clean Rh(111), surface Rh atom (bonded to H and 9 Rh, and to C of the adsorbate; level with the adsorbate-free surface's top heavy atom) beside intact adsorbed Ta(NMe2)5, at a coverage of 1.01/nm² / r2SCAN on r2SCAN+rVV10 geometries (remark: at best metastable, as a reacted form is lower) / Bader atomic charge q(Rh) in the electronic ground state 0.00 e / Bader charge of Rh with the core hole (hole charge included) -0.11 e
a free-standing (101) film of 5 cation layers cut from tetragonal (P42/nmc) Hf0.5Zr0.5O2, indexed on a 3.6 × 3.6 × 5.2 Å cell, Hf and Zr in alternate planes, with 1 × (3 O replaced by 2 N) on each face per 45 Å² cell / r2SCAN+rVV10 (remark: not checked against measurements; it may have no barrier to the lower form; only metastable) / average M–O_4c bond length at the lower-vacuum-level surface 2.18 Å / avg. O Bader charge (bound to 4 cations, lower-E_vac face) -1.34 e
gas-phase oxidative addition RhCp + H2 → RhH2Cp / PBE0-D3(BJ) on a saddle from the learned potential OrbMol-v2 (remark: not checked against measurements; DFT didn't confirm this saddle) / transition-state electronic energy relative to the separated reactants (triplet path, step 1 of 2) -2.4 kJ/mol / transition-state electronic energy relative to the separated reactants (triplet path, step 2 of 2) -58.7 kJ/mol
amorphous SiO2 with 4.1 OH/nm², reaction [C11H19O2]* + Hf(NMe2)4 → NMe2* + [C11H19O2]Hf(NMe2)3 (Hf(NMe2)4 = tetrakis(dimethylamido)hafnium) at a full inhibitor layer of 2,2,6,6-tetramethyl-3,5-heptanedione (enol) (bound by Hthd + OH* → C11H19O2* + H2O; 1.4 per nm²), lateral cell area: 1.45 nm² / rev-vdW-DF2//r2SCAN+rVV10 (remark: not checked against measurements; one patch of a glass that a learned potential made; the reference layer relaxed to a lower form; the slab has a lower form) / ΔE_r for forming the adsorbed products from the non-interacting reactants -0.90 eV / E(separated products) − E(separated reactants) -0.77 eV
gas-phase reaction RuH2(CO)4 → RuH(CO)4 + H / PBE0-D3(BJ) (remark: not checked against measurements) / enthalpy of bond dissociation at 298 K 290.2 kJ/mol / entropy of reaction at 298 K and 1 bar 125 J/(mol K)
(1 1 12)[1-10] symmetric tilt GB in C11b-structured WSi2 / RPBE (remark: not checked against measurements) / GBE (grain boundary energy) 2.380 J m⁻²
Sn on Se's site in free-standing monolayer 1T-PtSe2 / r2SCAN+rVV10 (remark: not checked against measurements) / formation energy when neutral (from α-Sn and solid Se) 1.52 eV
monoclinic HfO2 (space group No. 14), interstitial silver (Ag_i), charge +1, atom: Hf with 7 O at 2.07 to 2.24 Å and 1 Ag at 2.65 Å, 2.6 Å from the defect / r2SCAN / ground-state q_Bader(Hf) 2.59 e / shift in the QTAIM atomic charge of Hf from its value in the defect-free crystal -0.06 e
MeNH2 adsorbed on bare Ir(111), coverage 0.98 per nm², intact / rev-vdW-DF2 (remark: the same calculation in r2SCAN+rVV10 missed its lab check) / E_slab+ads − E_slab − E_ads,free -1.48 eV
the reaction Ru(dmbd)(CO)* → Ru(CO)* + dmbd* on Ru(0001), dmbd: 2,3-dimethylbutadiene / optB88-vdW//rev-vdW-DF2 (remark: the same calculation in rev-vdW-DF2 missed its lab check; no saddle, as the path falls straight to the products) / energy of the highest point on the proposed path relative to the adsorbed reactant 0.67 eV
solid Zn4(OtBu)4(Et)4, disordered molecular crystal modeled as ordered, space group P-1, 2 formula units in the primitive cell / rev-vdW-DF2 / ρ_calc 1.447 g/cm^3
gaseous VO(OH)⁺, doublet, cation of: hydroxooxovanadium / ωB97X-D3(BJ) / vibrational wavenumber in the harmonic approximation (mode 1 out of 6, lowest first) 246 cm⁻¹ / vibrational wavenumber in the harmonic approximation (mode 2 out of 6, lowest first) 440 cm⁻¹ / vibrational wavenumber in the harmonic approximation (mode 3 out of 6, lowest first) 617 cm⁻¹ / vibrational wavenumber in the harmonic approximation (mode 4 out of 6, lowest first) 871 cm⁻¹ / vibrational wavenumber in the harmonic approximation (mode 5 out of 6, lowest first) 1213 cm⁻¹ / vibrational wavenumber in the harmonic approximation (mode 6 out of 6, lowest first) 3829 cm⁻¹
reactant complex of the gas-phase silylation Ni(acac)2 + Si2H6 → Ni(SiH3)(acac) + SiH3OC(CH3)(CHC(CH3)(O)), triplet; acac: acetylacetonate / ωB97X-D3(BJ) / Ni–H bond length (additional bond between the reactants) 2.02 Å / Mayer bond order of the additional Ni–H bond between the two reactants 0.15 / Hirshfeld partial charge summed over the first reactant's atoms 0.02 e / summed atomic spin populations Σρ_spin of the reactant 1 fragment 1.96
CH3CH(CH2)CH3 adsorbed on Al/Sc-terminated Al3Sc(111) precovered with 13.8 Al per nm², 1.16 nm² cell / rev-vdW-DF2 / net atoms-in-molecules (AIM) charge of the adsorbate -0.71 e / adsorption-induced work function shift Δφ -0.07 eV / wavenumber of the stiffest harmonic adsorbate mode 2995 cm⁻¹
amorphous MoO3 with 4.1 OH per nm² (a model of molybdenum's native oxide), reaction [C4H9O3P]H* + HfCl4 → [C4H9O3P]HfCl3* + HCl at a full inhibitor layer of butylphosphonic acid (bound by BuPO3H2 + OH* → PC4H10O3* + H2O; 3.4 per nm²), less one molecule per cell,, 1.46 nm² cell / r2SCAN+rVV10 (remark: not checked against measurements; a structure isn't fully relaxed; from a constrained structure, not a true saddle; one patch of a glass that a learned potential made; the reference layer relaxed to a lower form) / energy of the transition state with respect to the separated reactants -0.84 eV / activation energy from the adsorbed state 0.52 eV
Cl_O in the W(110)/m-HfO2(010)/W(110) stack, 1.9 Å from the outermost atomic plane of the electrode at interface 1, coordinated by 1 Hf and 2 W, 9.4×10¹³ cm⁻² / LAK (remark: one site in one model; includes another atom's leaving its site) / Bader charge transfer from defect to electrode, in electrons gained by the electrode 0.31 / Bader charge of the Cl atom -0.81 e
the reaction Si2H6* → 2 SiH3* on Co/Si-terminated CoSi2(110) / harmonic transition-state theory on r2SCAN+rVV10//rev-vdW-DF2 (remark: the same calculation in rev-vdW-DF2 missed its lab check on barriers; it probably has a faster way to split; no saddle was found on the path; a reactant or product has no intact minimum) / base-10 logarithm of the per-site reverse rate constant in s⁻¹ at 300 °C and unit coverages -4.2
Al substituting for Ni at the Σ5 (210)[001] symmetric tilt grain boundary in fluorite NiSi2, solute in place of a boundary-plane Ni atom, 1 per 1.30 nm² / r2SCAN (remark: not checked against measurements) / energy change on moving the solute from a substitutional site in bulk NiSi2 to the segregation site -1.32 eV
zinc-blende GaP, vacancy on the phosphorus sublattice (V_P), charge +2, spin 1/2, about C3v symmetry, nucleus: Ga with 4 P at 2.35 to 2.40 Å, 3.66 Å from the atom with the most spin, mean of 6 alike / r2SCAN on HSE06 geometries (remark: this charge is never the stable one; the isotropic part lacks core polarization; in a test radical the isotropic part was over 25% off the all-electron value) / isotropic hyperfine parameter a(⁶⁹Ga) 22.3 MHz / Ga-69 dipolar hyperfine constant A_dip (A∥ = A_iso + 2A_dip) 1.59 MHz
Zr2Si (space group No. 140), Zr_Si-V_Si pair / PBEsol (remark: not checked against measurements) / complex binding energy (Si vacancy and Zr on Si's site, energy cost of separating the pair) 0.57 eV
homogeneous gas-phase silylation step IrH(CO)4 + Si2H6 → Ir(SiH3)(CO)4 + SiH4 / ωB97X-D3(BJ) / ΔS_rxn at 298 K and 1 bar -15.1 J/(mol K) / ΔZPVE from reactants to products -0.9 kJ/mol
vacant N site near the interface of Si3N4 on both polar faces of Al0.25Ga0.75N, N-face (000-1) Al0.25Ga0.75N/a-Si3N4 interface 2, site 1.4 Å into the Si3N4, bonded to 3 Si, E_F = E_VBM of Al0.25Ga0.75N, μ from N2 molecules / HSE06 (remark: one site in one model; not converged with the cell's size; not checked against measurements) / formation energy, charge state -1 5.72 eV
beryllium–rhodium neutral-atom pair in isolation, spin treatment: unrestricted, state: lowest found / scalar-relativistic r2SCAN / N↑ − N↓ at 0.9 Å separation 1 / N↑ − N↓ at 1 Å separation 1 / N↑ − N↓ at 1.1 Å separation 1 / N↑ − N↓ at 1.2 Å separation 1 / N↑ − N↓ at 1.3 Å separation 1 / N↑ − N↓ at 1.4 Å separation 1
Ti (space group No. 194), randomly distributed N interstitials, defect-to-lattice-site ratio 3.1:100, frozen ions, orientationally averaged / PBEsol + Kubo-Greenwood (remark: not checked against measurements; the extrapolation to zero broadening is over 20% unsure; may be somewhat high, as the method gives the perfect crystal a resistivity too) / electrical resistivity in the T → 0 limit 35.7 uOhm cm / residual resistivity per unit defect concentration 11 μΩ cm per % of sites
diamond cubic Si (space group No. 227), complex of substitutional tin and interstitial nitrogen (Sn_Si–N_i), charge 0, spin 1/2, about Cs symmetry, nucleus: N with 3 Si at 1.73 to 1.76 Å, part of the defect, 1.73 Å from the atom with the most spin / HSE06 (remark: sensitive to the k-mesh) / isotropic ¹⁴N hfcc 0.92 MHz / ¹⁴N anisotropic hyperfine constant b (A∥ = a + 2b) 0.63 MHz / ¹⁴N NQCC -2.43 MHz / EFG asymmetry (V_xx − V_yy)/V_zz 0.62 / local spin population from Voronoi analysis 0.012 electrons / atomic p spin population ρ_p (PAW sphere) 0.004 electrons
clean Cu(111), ordered monolayer of the phosphonic acid C12H11O3P (R-PO(OH)2 → RPO3H* + ½ H2, R = biphenyl-4-yl) / r2SCAN+rVV10 on rev-vdW-DF2 geometries (remark: this kind of calculation missed its lab check) / packing density with the lowest energy per molecule among 3.64, 4.55 and 5.21 3.64 molecules/nm²
oxygen vacancy in amorphous indium–gallium oxide (In:Ga atomic ratio 1:1), number of atoms: 180, sample index: 8 / HISS (remark: a learned potential made the glass; not checked against measurements) / migration energy for long-range transport measured from the global-minimum site, charge state +2 1.75 eV
decomposition of adsorbed SiBrI2 to adsorbed SiI2 and adsorbed Br on the silicon-terminated (10-11) face of hexagonal MoSi2 / RPBE//rev-vdW-DF2 (remark: the surface itself rearranges) / activation energy (E_a) relative to the adsorbed reactant state 0.30 eV
single Mo adatom on the Ta(110) surface whose outermost layer is one-quarter In / transition-state theory on PBEsol with r2SCAN+rVV10's prefactor (remark: not checked against measurements; the added element's arrangement is assumed; the prefactor is assumed, and may be tenfold off) / k_ex per path, adatom ↔ surface atom (T = 25 °C) 0.0016 s⁻¹ / k_ex per path, adatom ↔ surface atom (T = 100 °C) 2.3 s⁻¹ / k_ex per path, adatom ↔ surface atom (T = 250 °C) 9000 s⁻¹ / k_ex per path, adatom ↔ surface atom (T = 400 °C) 900000 s⁻¹
gaseous NbOF3, name: trifluorooxoniobium / ωB97M-V//ωB97X-D3(BJ) / Nb 4d contribution to the orbital occupied by the extra electron at the optimized anion geometry 62 % / Nb 5s contribution to the orbital occupied by the extra electron at the optimized anion geometry 15 % / F 2p contribution to the orbital occupied by the extra electron at the optimized anion geometry 10 % / O 2p contribution to the orbital occupied by the extra electron at the optimized anion geometry 7 % / weight of the relaxed anion's excess-electron orbital outside the span of the occupied free-atom shells 6 % / r_rms (added-electron orbital, anion at its optimized geometry) 1.5 Å
free-standing (100) slab of tetragonal (P42/nmc) ZrO2 with 8 cation layers, top and bottom surfaces each with 1 NH3 added per 37 Å², Miller indices of the 3.6 × 3.6 × 5.2 Å cell / r2SCAN+rVV10 (remark: not checked against measurements; it may have no barrier to the lower form; sensitive to the arrangement of H; only metastable) / average bond length of NH2 bonded to 1 cation on the surface with the higher vacuum level 2.04 Å / mean QTAIM charge of NH2 bonded to 1 cation at the surface with the higher vacuum energy level -0.57 e / mean d(M–O_3c) on the higher-E_vac face 2.10 Å / average net Bader charge of O with 3 cation neighbors at the face with the higher E_vac -1.32 e / average bond length of OH bonded to 1 cation on the surface with the higher vacuum level 1.98 Å / mean QTAIM charge of OH bonded to 1 cation at the surface with the higher vacuum energy level -0.65 e
wurtzite CoO(0001) with 5.7 bridging OH per nm² (a model of cobalt's native oxide), reaction HfCl4 → HfCl4* (between the inhibitors) at a full inhibitor layer of aniline (bound by aniline + OH* → C6H6N* + H2O; 3.6 per nm²), 1.40 nm² cell / optB88-vdW//r2SCAN+rVV10 (remark: not checked against measurements; a lower path may exist; the top may be a constrained point on the way into the layer; this method nearly closes the oxide's gap) / energy of the transition state with respect to the separated reactants -0.75 eV / activation energy from the adsorbed state 1.82 eV